DFT-HSE06 predicts that the Si_Pb defect (2-fold site) in AuPb₃ in I-42m (8.33% Si substitution) has a DOS near E_F (about ±0.4 eV) of 0.408 states/eV per atom.